DFT results

With HSE12, we obtain for stannite-type Cu₂HgGeS₄ an onset of the high-absorption region (α ≥ 10/μm) of 2.475 eV, a reflectance (589 nm) of 26.18 %, a refractive index at a wavelength of 589 nm of 3.054, an extinction coefficient at 589 nm of 0.336, a refractive index at a wavelength of 193 nm of 2.275 and an extinction coefficient at 193 nm of 1.435.

Calculations on trigonal barium tetrathiophosphate (Ba₃P₂S₈) (space group #164) with r2SCAN meta-GGA yield an onset of the high-absorption region (α ≥ 10/μm) of 3.788 eV, a reflectance (589 nm) of 17.03 %, a refractive index at a wavelength of 589 nm of 2.405, an extinction coefficient at 589 nm of 0.000, a refractive index at a wavelength of 193 nm of 2.288 and an extinction coefficient at 193 nm of 1.703.

With HSE06 hybrid DFT, we obtain for Y3BiMo4N12 (space group C2) an onset of the high-absorption region (α ≥ 10/μm) of 2.594 eV, a reflectance (589 nm) of 27.75 %, a refractive index at a wavelength of 589 nm of 3.227, an extinction coefficient at 589 nm of 0.000, a refractive index at a wavelength of 193 nm of 2.292 and an extinction coefficient at 193 nm of 1.729.

Calculations on Sr2Y2Cu2SeSTe4 (space group Amm2) with DFT (PBEsol) yield an onset of the high-absorption region (α ≥ 10/μm) of 2.127 eV, a reflectance (589 nm) of 35.68 %, a refractive index at a wavelength of 589 nm of 3.914, an extinction coefficient at 589 nm of 0.442, a refractive index at a wavelength of 193 nm of 1.774 and an extinction coefficient at 193 nm of 2.268.

Calculations on monoclinic CdHgMg₃Se₅ (space group #8) with r2SCAN50 yield an onset of the high-absorption region (α ≥ 10/μm) of 4.292 eV, a reflectance (589 nm) of 13.71 %, a refractive index at a wavelength of 589 nm of 2.176, an extinction coefficient at 589 nm of 0.000, a refractive index at a wavelength of 193 nm of 2.616 and an extinction coefficient at 193 nm of 1.067.

Calculations on monoclinic CsCuTiSe₃ (space group #11) with r2SCAN meta-GGA yield an onset of the high-absorption region (α ≥ 10/μm) of 1.293 eV, a reflectance (589 nm) of 31.57 %, a refractive index at a wavelength of 589 nm of 2.889, an extinction coefficient at 589 nm of 1.328, a refractive index at a wavelength of 193 nm of 1.878 and an extinction coefficient at 193 nm of 1.384.

With RS-DDH, we obtain for BaN3Cl (space group P21/m) an onset of the high-absorption region (α ≥ 10/μm) of 6.888 eV, a reflectance (589 nm) of 8.157 %, a refractive index at a wavelength of 589 nm of 1.800, an extinction coefficient at 589 nm of 0.000, a refractive index at a wavelength of 193 nm of 2.325 and an extinction coefficient at 193 nm of 0.000.

With rev-vdW-DF2, we obtain for monoclinic CuNCO (space group #11) an onset of the high-absorption region (α ≥ 10/μm) of 2.567 eV, a reflectance (589 nm) of 23.27 %, a refractive index at a wavelength of 589 nm of 2.858, an extinction coefficient at 589 nm of 0.126, a refractive index at a wavelength of 193 nm of 0.918 and an extinction coefficient at 193 nm of 1.057.

Calculations on LiCu2AgCl4 (space group I-4) with r2SCAN meta-GGA yield an onset of the high-absorption region (α ≥ 10/μm) of 4.316 eV, a reflectance (589 nm) of 11.01 %, a refractive index at a wavelength of 589 nm of 1.988, an extinction coefficient at 589 nm of 0.090, a refractive index at a wavelength of 193 nm of 2.248 and an extinction coefficient at 193 nm of 0.505.

With HSE06 hybrid DFT, we obtain for orthorhombic LuSc₃In₂F₁₄ (space group #44) an onset of the high-absorption region (α ≥ 10/μm) of 5.796 eV, a reflectance (589 nm) of 6.001 %, a refractive index at a wavelength of 589 nm of 1.649, an extinction coefficient at 589 nm of 0.000, a refractive index at a wavelength of 193 nm of 2.171 and an extinction coefficient at 193 nm of 0.752.

With r2SCAN meta-GGA, we obtain for monoclinic Li₂Ga₂Se₃S (space group #5) an onset of the high-absorption region (α ≥ 10/μm) of 3.527 eV, a reflectance (589 nm) of 18.51 %, a refractive index at a wavelength of 589 nm of 2.510, an extinction coefficient at 589 nm of 0.000, a refractive index at a wavelength of 193 nm of 2.346 and an extinction coefficient at 193 nm of 1.712.

With HSE12s, we obtain for rhombohedral AlB₄P₃Sb₂ (space group #160) an onset of the high-absorption region (α ≥ 10/μm) of 3.129 eV, a reflectance (589 nm) of 29.24 %, a refractive index at a wavelength of 589 nm of 3.355, an extinction coefficient at 589 nm of 0.008, a refractive index at a wavelength of 193 nm of 2.115 and an extinction coefficient at 193 nm of 3.336.

Calculations on BaLuAgS3 (space group Cmcm) with r2SCAN meta-GGA yield an onset of the high-absorption region (α ≥ 10/μm) of 3.599 eV, a reflectance (589 nm) of 21.54 %, a refractive index at a wavelength of 589 nm of 2.732, an extinction coefficient at 589 nm of 0.005, a refractive index at a wavelength of 193 nm of 2.153 and an extinction coefficient at 193 nm of 1.532.

With r2SCAN meta-GGA, we obtain for NaCuCd4In2S8 (space group Amm2) an onset of the high-absorption region (α ≥ 10/μm) of 2.402 eV, a reflectance (589 nm) of 20.63 %, a refractive index at a wavelength of 589 nm of 2.612, an extinction coefficient at 589 nm of 0.341, a refractive index at a wavelength of 193 nm of 2.342 and an extinction coefficient at 193 nm of 1.531.

With RS-DDH, we obtain for tetragonal Si₃GeO₈ (space group #81) an onset of the high-absorption region (α ≥ 10/μm) of 10.79 eV, a reflectance (589 nm) of 2.925 %, a refractive index at a wavelength of 589 nm of 1.413, an extinction coefficient at 589 nm of 0.000, a refractive index at a wavelength of 193 nm of 1.469 and an extinction coefficient at 193 nm of 0.000.

Calculations on β-MoSi2 (space group P6222) with DFT-LDA yield an onset of the high-absorption region (α ≥ 10/μm) of 1.175 eV, a reflectance (589 nm) of 54.22 %, a refractive index at a wavelength of 589 nm of 4.948, an extinction coefficient at 589 nm of 2.802, a refractive index at a wavelength of 193 nm of 2.137 and an extinction coefficient at 193 nm of 3.718. Measurements on MoSi2 (C11b, I4/mmm) find a refractive index of 5.212 (single crystal, at 1239.8 nm, along c, ellipsometry).

Calculations on SnSTe (space group P21/c) with MS0 yield an onset of the high-absorption region (α ≥ 10/μm) of 1.927 eV, a reflectance (589 nm) of 31.67 %, a refractive index at a wavelength of 589 nm of 3.409, an extinction coefficient at 589 nm of 0.718, a refractive index at a wavelength of 193 nm of 1.569 and an extinction coefficient at 193 nm of 1.825.

Calculations on hexagonal AlGaO₃ (space group #169) with r2SCAN meta-GGA yield an onset of the high-absorption region (α ≥ 10/μm) of 5.327 eV, a reflectance (589 nm) of 6.607 %, a refractive index at a wavelength of 589 nm of 1.692, an extinction coefficient at 589 nm of 0.000, a refractive index at a wavelength of 193 nm of 1.890 and an extinction coefficient at 193 nm of 0.366.

With HLE17, we obtain for Te substituting for Se in TiSn3S6Se2 (space group R-3m) (1 in 4) an onset of the high-absorption region (α ≥ 10/μm) of 1.153 eV, a reflectance (589 nm) of 30.64 %, a refractive index at a wavelength of 589 nm of 3.068, an extinction coefficient at 589 nm of 1.071, a refractive index at a wavelength of 193 nm of 1.710 and an extinction coefficient at 193 nm of 2.013.

Calculations on tetragonal lead titanium oxide (space group #99) with RS-DDH yield an onset of the high-absorption region (α ≥ 10/μm) of 4.826 eV, a reflectance (589 nm) of 16.83 %, a refractive index at a wavelength of 589 nm of 2.391, an extinction coefficient at 589 nm of 0.000, a refractive index at a wavelength of 193 nm of 3.003 and an extinction coefficient at 193 nm of 1.549. Experiment gives it a refractive index of 2.75 (tetragonal, at 589 nm).

With RS-DDH, we obtain for Rb5CuO2Te (space group P4/mmm) an onset of the high-absorption region (α ≥ 10/μm) of 4.732 eV, a reflectance (589 nm) of 7.568 %, a refractive index at a wavelength of 589 nm of 1.759, an extinction coefficient at 589 nm of 0.000, a refractive index at a wavelength of 193 nm of 2.265 and an extinction coefficient at 193 nm of 0.824.

With r2SCAN meta-GGA, we obtain for AgGaP2Se4S2 (space group C2) an onset of the high-absorption region (α ≥ 10/μm) of 2.619 eV, a reflectance (589 nm) of 26.22 %, a refractive index at a wavelength of 589 nm of 3.084, an extinction coefficient at 589 nm of 0.200, a refractive index at a wavelength of 193 nm of 2.454 and an extinction coefficient at 193 nm of 1.705.

With DFT (PBEsol), we obtain for K3Na3Cd3Sn2PbS12 (space group C2) (remark: doubtful: it relaxed to a cell whose proportions differ from the given one's by over 8%) an onset of the high-absorption region (α ≥ 10/μm) of 2.119 eV, a reflectance (589 nm) of 23.31 %, a refractive index at a wavelength of 589 nm of 2.781, an extinction coefficient at 589 nm of 0.458, a refractive index at a wavelength of 193 nm of 1.972 and an extinction coefficient at 193 nm of 1.593.

With HSE06 hybrid DFT, we obtain for Be2Cu4SnGeS8 (space group C2) an onset of the high-absorption region (α ≥ 10/μm) of 2.624 eV, a reflectance (589 nm) of 25.57 %, a refractive index at a wavelength of 589 nm of 3.045, an extinction coefficient at 589 nm of 0.028, a refractive index at a wavelength of 193 nm of 2.415 and an extinction coefficient at 193 nm of 1.615.